DFT results

PET-OMat-S (machine-learned potential) gives ordered AgCuAl3.5In0.5 (Fmm2) an enthalpy of formation of -0.06 eV per atom.

DFT-r2SCAN gives intermetallic SrCo2Pb2 (I4/mmm) an enthalpy of formation of 0.15 eV per atom.

DFT-PBEsol predicts that PtAgC4N4 (Cmcm) (remark: doubtful: it includes the strain energy of another functional's geometry) has an enthalpy of formation of 0.54 eV per atom.

DFT-PBEsol predicts that Rb2NaMgF6 (rubidium sodium magnesium fluoride) (Fm-3m) has an enthalpy of formation of -2.71 eV per atom.

DFT-r2SCAN predicts that IrRh2Al4 (Cmmm) has an enthalpy of formation of -0.97 eV per atom.

PET-MAD-S 1.6 (machine-learned potential) predicts that Ba6SeSTe4 (C2/m) has an enthalpy of formation of -2.24 eV per atom.

DFT (LDA) predicts that SrPtWO6 (strontium platinum tungsten oxide) (P312) (remark: doubtful: it includes the strain energy of another functional's geometry) has an enthalpy of formation of -2.19 eV per atom.

TPSS gives CrGaNbVO8 (Cm) (remark: doubtful: it includes the strain energy of another functional's geometry) an enthalpy of formation of -2.10 eV per atom.

RPA@r²SCAN gives Na3GaP2O8 (C2/m) an enthalpy of formation of -2.41 eV per atom.

DFT-r2SCAN gives ordered In0.2Ga0.8P0.4As0.6 (R3m) an enthalpy of formation of -0.44 eV per atom.

vdW-DF3-opt1 gives In3Sn2GeSb3 (R3) an enthalpy of formation of 0.00 eV per atom.

SevenNet-l3i5 (machine-learned potential) gives Al2NP (R3m) an enthalpy of formation of -0.72 eV per atom.

AM05 gives LaPdGeP (P4/nmm) (remark: doubtful: it includes the strain energy of another functional's geometry) an enthalpy of formation of -0.94 eV per atom.

DFT-PBEsol predicts that K2Cd2OSe2 (C2/m) has an enthalpy of formation of -1.00 eV per atom.

PET-MAD-S 1.6 (machine-learned potential) predicts that In6Bi2SbTe2Se (Cm) has an enthalpy of formation of -0.26 eV per atom.

PET-OMat-S (machine-learned potential) predicts that Nb2AlC (niobium aluminum carbide) (R3m) has an enthalpy of formation of -0.53 eV per atom.

DFT-HSE06 predicts that Ga3NPSb (P3m1) has an enthalpy of formation of -0.02 eV per atom.

r²SCAN+D3(BJ)-ATM+SOC gives Sc3RhIn3Si2 (scandium rhodium indium silicide) (P-62m) an enthalpy of formation of -0.69 eV per atom.

r²SCAN+rVV10 predicts that ordered Zr0.5Ti0.5SSe (P3m1) has an enthalpy of formation of -1.56 eV per atom.

MS1 predicts that LaPdAuZn (R3m) has an enthalpy of formation of -0.75 eV per atom.

r²SCAN+SOC gives TiTaAl4 (Amm2) an enthalpy of formation of -0.38 eV per atom.

MACE-MPA-0+D3(BJ) (machine-learned potential) predicts that La2InSbTe6 (Cm) has an enthalpy of formation of -0.78 eV per atom.

PET-OMAD-S (machine-learned potential) gives BeSiBiSb (Cc) an enthalpy of formation of 0.21 eV per atom.

DFT-PBEsol predicts that intermetallic VPt5 (P4/mmm) has an enthalpy of formation of -0.27 eV per atom.